Calculated properties

- an isolated pair of neutral Cr and Rh atoms, lowest electronic state found, classical scattering by the repulsive part of the potential, Cr striking Rh at rest, by laboratory energy: scalar-relativistic r2SCAN (remark: not checked against measurements) nuclear stopping cross-section S_n(E) at E = 151 eV 246 eV Å², nuclear stopping cross-section S_n(E) at E = 452 eV 479 eV Å², nuclear stopping cross-section S_n(E) at E = 1505 eV 913 eV Å², nuclear stopping cross-section S_n(E) at E = 4516 eV 1440 eV Å²
- an isolated pair of neutral Br and Kr atoms, lowest electronic state found, classical scattering by the repulsive part of the potential, Kr striking Br at rest, by laboratory energy: scalar-relativistic r2SCAN (remark: not checked against measurements) nuclear stopping cross-section S_n(E) at E = 205 eV 487 eV Å², nuclear stopping cross-section S_n(E) at E = 615 eV 870 eV Å², nuclear stopping cross-section S_n(E) at E = 2049 eV 1510 eV Å², nuclear stopping cross-section S_n(E) at E = 6146 eV 2380 eV Å²
- isolated neutral C–K atom pair, lowest-lying state found, classical elastic scattering, repulsive part of the interaction, K initially at rest, vs. C lab kinetic energy: scalar-relativistic r2SCAN (remark: not checked against measurements) nuclear stopping cross-section S_n(E) at E = 131 eV 96.3 eV Å², nuclear stopping cross-section S_n(E) at E = 392 eV 159 eV Å², nuclear stopping cross-section S_n(E) at E = 1307 eV 212 eV Å², nuclear stopping cross-section S_n(E) at E = 3922 eV 245 eV Å²
- isolated neutral O–S atom pair, lowest-lying state found, classical elastic scattering, repulsive part of the interaction, O initially at rest, vs. S lab kinetic energy: scalar-relativistic r2SCAN (remark: not checked against measurements) nuclear stopping cross-section S_n(E) at E = 300 eV 265 eV Å², nuclear stopping cross-section S_n(E) at E = 901 eV 467 eV Å², nuclear stopping cross-section S_n(E) at E = 3004 eV 645 eV Å², nuclear stopping cross-section S_n(E) at E = 9012 eV 768 eV Å²
- an isolated pair of neutral Se and Kr atoms, lowest electronic state found, classical scattering by the repulsive part of the potential, Kr striking Se at rest, by laboratory energy: scalar-relativistic r2SCAN (remark: not checked against measurements) nuclear stopping cross-section S_n(E) at E = 206 eV 467 eV Å², nuclear stopping cross-section S_n(E) at E = 618 eV 845 eV Å², nuclear stopping cross-section S_n(E) at E = 2061 eV 1500 eV Å², nuclear stopping cross-section S_n(E) at E = 6183 eV 2360 eV Å²
- isolated neutral Tc–In atom pair, lowest-lying state found, classical elastic scattering, repulsive part of the interaction, In initially at rest, vs. Tc lab kinetic energy: scalar-relativistic r2SCAN (remark: not checked against measurements) nuclear stopping cross-section S_n(E) at E = 185 eV 481 eV Å², nuclear stopping cross-section S_n(E) at E = 556 eV 909 eV Å², nuclear stopping cross-section S_n(E) at E = 1853 eV 1710 eV Å², nuclear stopping cross-section S_n(E) at E = 5558 eV 2810 eV Å²
- isolated neutral He–Al atom pair, lowest-lying state found, classical elastic scattering, repulsive part of the interaction, He initially at rest, vs. Al lab kinetic energy: scalar-relativistic r2SCAN (remark: not checked against measurements) nuclear stopping cross-section S_n(E) at E = 774 eV 193 eV Å², nuclear stopping cross-section S_n(E) at E = 2322 eV 235 eV Å², nuclear stopping cross-section S_n(E) at E = 7741 eV 232 eV Å², nuclear stopping cross-section S_n(E) at E = 23223 eV 199 eV Å²
- isolated neutral V–Cs atom pair, lowest-lying state found, classical elastic scattering, repulsive part of the interaction, Cs initially at rest, vs. V lab kinetic energy: scalar-relativistic r2SCAN (remark: not checked against measurements) nuclear stopping cross-section S_n(E) at E = 138 eV 264 eV Å², nuclear stopping cross-section S_n(E) at E = 415 eV 482 eV Å², nuclear stopping cross-section S_n(E) at E = 1383 eV 829 eV Å², nuclear stopping cross-section S_n(E) at E = 4150 eV 1290 eV Å²
- isolated neutral Ba–Bi atom pair, lowest-lying state found, classical elastic scattering, repulsive part of the interaction, Ba initially at rest, vs. Bi lab kinetic energy: scalar-relativistic r2SCAN (remark: not checked against measurements) nuclear stopping cross-section S_n(E) at E = 252 eV 816 eV Å², nuclear stopping cross-section S_n(E) at E = 757 eV 1540 eV Å², nuclear stopping cross-section S_n(E) at E = 2522 eV 2910 eV Å², nuclear stopping cross-section S_n(E) at E = 7565 eV 4840 eV Å²
- isolated neutral Be–V atom pair, lowest-lying state found, classical elastic scattering, repulsive part of the interaction, V initially at rest, vs. Be lab kinetic energy: scalar-relativistic r2SCAN (remark: not checked against measurements) nuclear stopping cross-section S_n(E) at E = 118 eV 51.8 eV Å², nuclear stopping cross-section S_n(E) at E = 353 eV 80.9 eV Å², nuclear stopping cross-section S_n(E) at E = 1177 eV 109 eV Å², nuclear stopping cross-section S_n(E) at E = 3531 eV 124 eV Å²
- isolated neutral Li–In atom pair, lowest-lying state found, classical elastic scattering, repulsive part of the interaction, Li initially at rest, vs. In lab kinetic energy: scalar-relativistic r2SCAN (remark: not checked against measurements) nuclear stopping cross-section S_n(E) at E = 1754 eV 408 eV Å², nuclear stopping cross-section S_n(E) at E = 5263 eV 635 eV Å², nuclear stopping cross-section S_n(E) at E = 17544 eV 890 eV Å², nuclear stopping cross-section S_n(E) at E = 52633 eV 1070 eV Å²
- isolated neutral Pd–Tl atom pair, lowest-lying state found, classical elastic scattering, repulsive part of the interaction, Pd initially at rest, vs. Tl lab kinetic energy: scalar-relativistic r2SCAN (remark: not checked against measurements) nuclear stopping cross-section S_n(E) at E = 292 eV 750 eV Å², nuclear stopping cross-section S_n(E) at E = 876 eV 1470 eV Å², nuclear stopping cross-section S_n(E) at E = 2921 eV 2820 eV Å², nuclear stopping cross-section S_n(E) at E = 8762 eV 4770 eV Å²
- an isolated pair of neutral W and Pb atoms, lowest electronic state found, classical scattering by the repulsive part of the potential, W striking Pb at rest, by laboratory energy: scalar-relativistic r2SCAN (remark: not checked against measurements) nuclear stopping cross-section S_n(E) at E = 189 eV 565 eV Å², nuclear stopping cross-section S_n(E) at E = 566 eV 1110 eV Å², nuclear stopping cross-section S_n(E) at E = 1887 eV 2160 eV Å², nuclear stopping cross-section S_n(E) at E = 5662 eV 3780 eV Å²
- isolated neutral C–Mg atom pair, lowest-lying state found, classical elastic scattering, repulsive part of the interaction, Mg initially at rest, vs. C lab kinetic energy: scalar-relativistic r2SCAN (remark: not checked against measurements) nuclear stopping cross-section S_n(E) at E = 149 eV 112 eV Å², nuclear stopping cross-section S_n(E) at E = 448 eV 165 eV Å², nuclear stopping cross-section S_n(E) at E = 1494 eV 224 eV Å², nuclear stopping cross-section S_n(E) at E = 4483 eV 230 eV Å²
- isolated neutral Li–Cs atom pair, lowest-lying state found, classical elastic scattering, repulsive part of the interaction, Li initially at rest, vs. Cs lab kinetic energy: scalar-relativistic r2SCAN (remark: not checked against measurements) nuclear stopping cross-section S_n(E) at E = 2015 eV 488 eV Å², nuclear stopping cross-section S_n(E) at E = 6045 eV 731 eV Å², nuclear stopping cross-section S_n(E) at E = 20151 eV 1000 eV Å², nuclear stopping cross-section S_n(E) at E = 60452 eV 1190 eV Å²
- isolated neutral H–B atom pair, lowest-lying state found, classical elastic scattering, repulsive part of the interaction, B initially at rest, vs. H lab kinetic energy: scalar-relativistic r2SCAN (remark: not checked against measurements) nuclear stopping cross-section S_n(E) at E = 109 eV 6.00 eV Å², nuclear stopping cross-section S_n(E) at E = 328 eV 5.54 eV Å², nuclear stopping cross-section S_n(E) at E = 1093 eV 3.79 eV Å²
- isolated neutral H–Rh atom pair, lowest-lying state found, classical elastic scattering, repulsive part of the interaction, Rh initially at rest, vs. H lab kinetic energy: scalar-relativistic r2SCAN (remark: not checked against measurements) nuclear stopping cross-section S_n(E) at E = 101 eV 2.00 eV Å², nuclear stopping cross-section S_n(E) at E = 303 eV 2.97 eV Å², nuclear stopping cross-section S_n(E) at E = 1010 eV 3.53 eV Å², nuclear stopping cross-section S_n(E) at E = 3029 eV 3.36 eV Å²
- isolated neutral P–Ni atom pair, lowest-lying state found, classical elastic scattering, repulsive part of the interaction, Ni initially at rest, vs. P lab kinetic energy: scalar-relativistic r2SCAN (remark: not checked against measurements) nuclear stopping cross-section S_n(E) at E = 153 eV 194 eV Å², nuclear stopping cross-section S_n(E) at E = 458 eV 361 eV Å², nuclear stopping cross-section S_n(E) at E = 1528 eV 617 eV Å², nuclear stopping cross-section S_n(E) at E = 4583 eV 866 eV Å²
- isolated neutral Li–Ir atom pair, lowest-lying state found, classical elastic scattering, repulsive part of the interaction, Li initially at rest, vs. Ir lab kinetic energy: scalar-relativistic r2SCAN (remark: not checked against measurements) nuclear stopping cross-section S_n(E) at E = 2870 eV 395 eV Å², nuclear stopping cross-section S_n(E) at E = 8609 eV 660 eV Å², nuclear stopping cross-section S_n(E) at E = 28697 eV 1020 eV Å², nuclear stopping cross-section S_n(E) at E = 86091 eV 1300 eV Å²
- isolated neutral C–Ir atom pair, lowest-lying state found, classical elastic scattering, repulsive part of the interaction, C initially at rest, vs. Ir lab kinetic energy: scalar-relativistic r2SCAN (remark: not checked against measurements) nuclear stopping cross-section S_n(E) at E = 1700 eV 477 eV Å², nuclear stopping cross-section S_n(E) at E = 5101 eV 901 eV Å², nuclear stopping cross-section S_n(E) at E = 17003 eV 1530 eV Å², nuclear stopping cross-section S_n(E) at E = 51010 eV 2150 eV Å²
- isolated neutral S–Ti atom pair, lowest-lying state found, classical elastic scattering, repulsive part of the interaction, Ti initially at rest, vs. S lab kinetic energy: scalar-relativistic r2SCAN (remark: not checked against measurements) nuclear stopping cross-section S_n(E) at E = 167 eV 256 eV Å², nuclear stopping cross-section S_n(E) at E = 501 eV 459 eV Å², nuclear stopping cross-section S_n(E) at E = 1670 eV 710 eV Å², nuclear stopping cross-section S_n(E) at E = 5009 eV 941 eV Å²
- isolated neutral K–Lu atom pair, lowest-lying state found, classical elastic scattering, repulsive part of the interaction, K initially at rest, vs. Lu lab kinetic energy: scalar-relativistic r2SCAN (remark: not checked against measurements) nuclear stopping cross-section S_n(E) at E = 548 eV 704 eV Å², nuclear stopping cross-section S_n(E) at E = 1643 eV 1270 eV Å², nuclear stopping cross-section S_n(E) at E = 5475 eV 2270 eV Å², nuclear stopping cross-section S_n(E) at E = 16425 eV 3550 eV Å²
- isolated neutral C–Si atom pair, lowest-lying state found, classical elastic scattering, repulsive part of the interaction, Si initially at rest, vs. C lab kinetic energy: scalar-relativistic r2SCAN (remark: not checked against measurements) nuclear stopping cross-section S_n(E) at E = 143 eV 108 eV Å², nuclear stopping cross-section S_n(E) at E = 428 eV 161 eV Å², nuclear stopping cross-section S_n(E) at E = 1428 eV 224 eV Å², nuclear stopping cross-section S_n(E) at E = 4283 eV 243 eV Å²
- isolated neutral C–Cd atom pair, lowest-lying state found, classical elastic scattering, repulsive part of the interaction, C initially at rest, vs. Cd lab kinetic energy: scalar-relativistic r2SCAN (remark: not checked against measurements) nuclear stopping cross-section S_n(E) at E = 1036 eV 469 eV Å², nuclear stopping cross-section S_n(E) at E = 3108 eV 815 eV Å², nuclear stopping cross-section S_n(E) at E = 10359 eV 1330 eV Å², nuclear stopping cross-section S_n(E) at E = 31078 eV 1740 eV Å²